First-principles data

We ran DFT (PBE) on the V_La (q = 0) defect in KLaTi2O6 in P4/mmm (calculated in a cell of 40 atoms) (remark: doubtful: the moment doesn't fit the electron count, so bands are partly filled on this k-mesh) and found that its computed largest E_g near the Fermi energy is 2.165 eV and its computed occupied-unoccupied gap is 0.000 eV.
We ran HSE06@PBE on the V_O (q = 0) defect (next to 4 Mg and 2 Zn) in ordered Mg0.75Zn0.25O in Cmmm (calculated in a cell of 32 atoms) and found that its computed largest E_g near the Fermi energy is 3.265 eV and its computed occupied-unoccupied gap is 3.265 eV.
We ran PBE0@PBE on the V_Si (q = 0) defect in alpha-quartz silica in P3121 (calculated in a cell of 27 atoms) and found that its computed largest E_g near the Fermi energy is 3.692 eV, its computed occupied-unoccupied gap is 1.516 eV, its total spin magnetic moment of the cell is 4 μB and its largest local magnetic moment (spin contribution) is 0.608 μB. As measured, undoped SiO2 (quartz, P3121) has a band gap of 9.0 eV (approximate).
We ran HSE06@PBE on the W_Mo defect in 2H-molybdenum ditelluride in P63/mmc (+2% (0001) epitaxial strain, dopant fraction 1/8) and found that its computed largest E_g near the Fermi energy is 1.014 eV and its computed occupied-unoccupied gap is 1.014 eV. As measured, undoped MoTe2 (2H, P63/mmc) has a band gap of 1.0 eV (indirect, bulk).